formula & symmetry & case & method & remark & result \\
\hline
monoclinic ordered Hf0.5Ti0.5NbO4 & Pm & V_Nb^{×} (site 1 of 2), periodic cell with 24 atoms & HSEsol & - & D(E) averaged from about 0.4 eV below to about 0.4 eV above EF 0.362 states/eV per atom \\
trigonal intermetallic U4ReOsAl6 & P-3m1 & (10-10) surface plane, film thickness 13.6 Å & rVV10 & doubtful: it includes the strain energy of another functional's geometry & γ_surf 1.90 J/m^2 \\